Lu2NiSb2 (P-4m2) | DFT-r2SCAN | bulk modulus 84 GPa
La₇RbSb₄Te₄ (R-3m) | r²SCAN+rVV10 | bulk modulus 47 GPa
Cr₂Te₄Zr (C2/m) | r²SCAN+rVV10 | bulk modulus 56 GPa
Br₂CuOY (P4/nmm) | DFT-r2SCAN | bulk modulus 23 GPa
BNZr₃ (Cmcm) | DFT-r2SCAN | bulk modulus 175 GPa
O₁₁V₂W₂ (Pnma) | DFT-r2SCAN | bulk modulus 25 GPa
Al₂Rh₃Ta (P4/mmm) | DFT-r2SCAN | bulk modulus 232 GPa
AlS₃Si (R-3) | r²SCAN+rVV10 | bulk modulus 44 GPa
Al₂BeN₄Sn (Pc) | DFT-r2SCAN | bulk modulus 189 GPa
La2Cu2Te3Se (P-1) | DFT-r2SCAN | bulk modulus 50 GPa
B₈Ba₂₄IrO₂₄P₇ (Cm) | DFT-r2SCAN | bulk modulus 43 GPa
HgMg₃₈S₃₉ (P4) | DFT-r2SCAN | bulk modulus 74 GPa
DyFrSe₂ (R-3m) | r²SCAN+rVV10 | bulk modulus 41 GPa
Ba8Ti4O15(O2) (P1) | DFT-r2SCAN | bulk modulus 64 GPa
Hf₁₈O₄₈PdSn₅ (C2) | DFT-r2SCAN | bulk modulus 190 GPa
W3Sb (P4/nmm) | DFT-r2SCAN | bulk modulus 107 GPa
CdO₂Rb₂ (C2/c) | DFT-r2SCAN | bulk modulus 41 GPa
CaCo₃O₆ (Cmcm) | DFT-r2SCAN | bulk modulus 133 GPa
AlCd₂LiMg₄Te₈ (I-4m2) | r²SCAN+rVV10 | bulk modulus 36 GPa
(As4SeS2)(As4S3)2 (P-1) | r²SCAN+D4 | bulk modulus 10 GPa
AlN₃Ta₂ (P6₃/mmc) | DFT-r2SCAN | bulk modulus 334 GPa
krautite MnHAsO₄·H₂O | r²SCAN+U+rVV10 | bulk modulus 48 GPa
AgHgO₄V (Imma) | DFT-r2SCAN | bulk modulus 60 GPa
IrMo₈O₃₂Sc₇ (C2/m) | r²SCAN+U | bulk modulus 218 GPa
MnAs2 (Pnnm) | DFT-r2SCAN | bulk modulus 72 GPa
Ge₄₀Sb₇ (P31m) | r²SCAN+rVV10 | bulk modulus 60 GPa
Ag₂Ba₂O₅ (Pbam) | DFT-r2SCAN | bulk modulus 96 GPa
CuPd(HCO₃)(NO₃)₃ (P-1) | r²SCAN+U+rVV10 | bulk modulus 27 GPa
Rb2In3Re5O20 (C2/c) | DFT-r2SCAN | bulk modulus 21 GPa
Mn₅N₂Ru (Cmmm) | DFT-r2SCAN | bulk modulus 140 GPa
LiCuO2 (I41/amd) | r²SCAN+U+rVV10 | bulk modulus 103 GPa
Be₂InN₅Si₂ (C2) | DFT-r2SCAN | bulk modulus 207 GPa